DFT results

| Formula | Space group | Case | Theory | Remark | Result |
|---|---|---|---|---|---|
| amorphous InGaZnO4 with 6.9 OH per nm² | - | band of the Hf-O stretch of OH bonded to Hf and In (one mode per cell) at the reacting site before the step O-HfCl3* + H2O → O-HfCl2(OH)* + HCl (earlier: HfCl4 binds at O-H and loses Cl as HCl), 1.2 nm² cell | r2SCAN+rVV10 | not checked against measurements; one small patch, and a learned potential made the glass; other bonds also changed, which the equation doesn't show | infrared intensity (per cell, field normal to the surface) 1.3 km/mol |
| Cl-terminated Si0.5Ge0.5(100)-(2×1) (one Cl per dimer atom) | - | F atom (bonded to Si of the surface; F-surface Si 1.61 Å) of reacted F2 (split into 2 × F (on Si)), coverage 0.82 × 10¹⁴ cm⁻² | r2SCAN ΔSCF on r2SCAN+rVV10 geometries | not checked against measurements; one random arrangement of the alloy; other products may be lower | core-level F 1s binding-energy shift (relative to F bonded to F in gaseous F2) -5.56 eV; initial-state part of the F 1s shift (relative to F bonded to F in gaseous F2) -2.17 eV; final-state (screening) part of the F 1s shift (relative to F bonded to F in gaseous F2) -3.39 eV |
| initially bare TiN(100), after adsorbing 11.2 I per nm² | - | 0.71 nm² cell | r2SCAN+rVV10 | a rebuilt layer, which a real surface needn't reach; from a provisional projection | mean ICOHP of the intact back bonds to N before the modification (surface Ti bonded to 1 I of the added atoms) -3.52 eV; mean ICOHP of the intact back bonds to N after the modification (surface Ti bonded to 1 I of the added atoms) -3.36 eV |
| zinc-blende InP | F-43m | interstitial Cu, charge +1, no free-carrier scattering, 1e20 defects/cm³ | HSE06 (partly with r2SCAN force constants) + T-matrix and Boltzmann transport | the same calculation in r2SCAN missed its lab check on dopants that give free carriers; the defect's scattering is probably a little low; rough, as it relaxed to another structure than r2SCAN's; that move may be an artifact of one k-point | reduction of the lattice thermal conductivity at 300 K 61 % |
| silicon (amorphous, hydrogenated, 10 at.% H, cell formula H12Si108) | - | reaction Si-Si + H2S → Si-SH + H-Si of one molecule with one Si-Si bond, local geometry of one bond chosen for a low-lying saddle point: length 2.35 Å, target Si attached to 4 Si, departing Si attached to 4 Si at 99°, 104° and 119° relative to the bond | r2SCAN+rVV10 | a learned potential made the glass; the highest of 2 saddles | calculated gap of the cell at Γ (at the transition state) 1.01 eV |
| reaction Ru(CH2CHCH2)2(cod)* → Ru(CH2CHCH2)(CH2CHCH)(cod)* + H* on Ru(0001) precovered with 7.5 NH per nm² | - | 1.59 nm² cell, cod: 1,5-cyclooctadiene | r2SCAN+rVV10//rev-vdW-DF2 | the same calculation in rev-vdW-DF2 missed its lab check on clean surfaces' barriers; the layer has a lower arrangement that the search missed; any barrier to entering the layer is left out | energy of the transition state relative to the gas-phase reactant -1.04 eV |
| SiO2(101) (α-cristobalite, 4.9 single silanols/nm²) | - | band of the B-O stretch of O bonded to B and Si (mixed with the B-O stretch of O bonded to B and Hf; one mode per cell) at the reacting site after the step B-O-H* + HfCl4 → B-O-HfCl3* + HCl (earlier: BCl3 binds at O-H and loses Cl as HCl, then H2O replaces the grafted group's Cl with OH, releasing HCl (twice)), lateral cell size 1.6 nm² | GGA-PBEsol | such values missed their lab check in r2SCAN+rVV10; the product may have lower forms | harmonic wavenumber 1447 cm-1 |
| otherwise H-covered Si(001)-2×1 | - | band of the Si-Cl stretch of Cl bonded to Si (one mode per cell) at the reacting site after the step SiH2Cl2(g) → SiH2Cl* + Cl* (at neighbouring atoms of two dimers in one row (bare Ge and bare Ge)), 2.4 nm² cell | r2SCAN+rVV10 | not checked against measurements; the product may have lower forms | infrared intensity (per cell, field normal to the surface) 21 km/mol |